Simulation summary

compound & space group & method & result \\
\hline
ScTiCoIr & F-43m & r²SCAN & spectral reflectance R(λ) at 450 nm 53 %; spectral reflectance R(λ) at 550 nm 54 %; spectral reflectance R(λ) at 633 nm 50 %; spectral reflectance R(λ) at 650 nm 50 % \\
As1 Cs1 P2 Se7 & C2, monoclinic & r2SCAN+rVV10 & zz component of the Cs electric-field-gradient tensor in its principal axis system 5.97 ×10²¹ V/m²; EFG asymmetry parameter η at the Cs site 0.80; magnitude of the Cs quadrupole coupling constant 0.496 MHz; highest Cs NQR frequency 0.099 MHz; zz component of the As electric-field-gradient tensor in its principal axis system -1.40 ×10²¹ V/m²; EFG asymmetry parameter η at the As site 0.55 \\
Ag1 Au1 Cu1 Zn3 & P2$_1$/m, monoclinic & r²SCAN & atomic volume 14.9 Å³ per atom \\
In1 Ni1 Pt1 Ti1 & F$\bar{4}$3m, cubic & r²SCAN & average QTAIM charge of Ti 1.51 e; average QTAIM charge of Ni -0.45 e; average QTAIM charge of Pt -1.54 e; average QTAIM charge of In 0.49 e \\
Pd2 Sc1 Sn2 & Pmmn, orthorhombic & r²SCAN & imaginary part of the interband dielectric function at 0.5 eV 49; imaginary part of the interband dielectric function at 0.75 eV 30; imaginary part of the interband dielectric function at 1 eV 27; imaginary part of the interband dielectric function at 1.25 eV 23; imaginary part of the interband dielectric function at 1.5 eV 21; imaginary part of the interband dielectric function at 2 eV 19 \\
O5 S2 Ti2 Y2 & I4/mmm, tetragonal & r²SCAN & in-plane (ab) hole effective mass 0.56 mₑ \\
Pd2 Se3 Te1 & C2/m, monoclinic & r2SCAN+rVV10 & real permittivity ε′ at 633 nm -14; imaginary part of the dielectric constant at a wavelength of 633 nm 28 \\
Au4 Ba3 Ca2 Zn2 & P$\bar{3}$m1, trigonal & r²SCAN & magnitude of the Zn quadrupole coupling constant 23.5 MHz; highest Zn NQR frequency 7.06 MHz \\
As2 F8 Pd1 & C2/m, monoclinic & r2SCAN+rVV10 & zz component of the As electric-field-gradient tensor in its principal axis system -26.7 ×10²¹ V/m²; EFG asymmetry parameter η at the As site 0.48; magnitude of the As quadrupole coupling constant 201 MHz; highest As NQR frequency 104 MHz \\
C7H3NO4Pb & P21/c & r2SCAN+rVV10 & effective mass of electrons 7.50 mₑ \\
As1 La4 Sn1 Te2 & P2/m, monoclinic & r2SCAN+rVV10 & elastic stiffness constant C$_{44}$ 49.4 GPa; elastic stiffness constant C$_{55}$ 49.0 GPa; elastic stiffness constant C$_{66}$ 36.0 GPa; elastic stiffness constant C$_{15}$ -21.0 GPa; elastic stiffness constant C$_{25}$ 20.6 GPa; elastic stiffness constant C$_{35}$ 0.1 GPa \\
Ca6 Ir1 Mg2 & Fm$\bar{3}$m, cubic & r²SCAN & number of electrons in occupied 5d states per Ir atom 9.0; mean energy of the filled iridium 5d states measured from the Fermi level -2.28 eV \\
Fe1 K2 O6 Pu1 & Fm$\bar{3}$m, cubic & r2SCAN+U & number of electrons in occupied 5f states per Pu atom 4.7; normalized first moment of the occupied Pu 5f projected density of states about the VBM -2.04 eV; number of electrons in occupied 2p states per O atom 4.7; normalized first moment of the occupied O 2p projected density of states about the VBM -2.05 eV \\
Bi2 K5 Rb1 & P3m1, trigonal & r2SCAN+rVV10 & effective mass of electrons 0.12 mₑ \\
Mg4Ni2Ga3 & C2/m & r²SCAN & bulk modulus 74 GPa \\
Cl8 Ga2 Li1 Tl1 & R$\bar{3}$, rhombohedral & r2SCAN+rVV10 shifted to the HSE06 gap & direct optical absorption onset E$_{onset}$ at 1 μm⁻¹ 6.25 eV; computed optical absorption onset relative to E$_g$ 0.04 eV; direct optical absorption onset E$_{onset}$ at 10 μm⁻¹ 6.39 eV; α$_{direct}$ at λ = 589 nm 0.00 per μm; ideal PCE at 0.5 μm absorber thickness (direct transitions only) 0.0 % \\
Al1 Au1 Ga1 & P4$_2$/mmc, tetragonal & r²SCAN & number of electrons in occupied 5d states per Au atom 9.5; mean energy of the filled gold 5d states measured from the Fermi level -6.14 eV; number of electrons in occupied 4s states per Ga atom 1.2; mean energy of the filled gallium 4s states measured from the Fermi level -6.82 eV; number of electrons in occupied 4p states per Ga atom 2.2; mean energy of the filled gallium 4p states measured from the Fermi level -3.90 eV \\
Ir2 Mn1 Rh1 & I4/mmm, tetragonal & r²SCAN & formation enthalpy -0.23 eV per atom \\
Ca2 O4 Si1 & C2/c, monoclinic & r²SCAN & effective mass of electrons 0.49 mₑ \\
Sc1 Si1 & Cmcm, orthorhombic & r²SCAN & average QTAIM charge of Sc 1.45 e; average QTAIM charge of Si -1.45 e \\
C$_6$H$_6$LaNO$_8$S & P$\bar{1}$, triclinic & r2SCAN+rVV10 & nearest-neighbour La–O distance 2.43 angstrom \\
In2 Ni1 & Fddd, orthorhombic & r²SCAN & formation enthalpy -0.16 eV per atom \\
Ca2 N1 Sn1 Sr1 & P4/mmm, tetragonal & r2SCAN+rVV10 & computed band gap 0.00 eV \\
Y12Fe6Al & Im-3 & r²SCAN & magnetic moment 0.47 μB/atom \\